{"formula": "Ca2 O3 V1", "sg": "Immm", "case": "neutral Va_O (site 1 of 2), relative to the pure elements, supercell of 36 atoms", "xc": "HSE06", "remark": "doubtful: it includes the strain energy of another functional's geometry", "formation enthalpy [eV]": 6.25}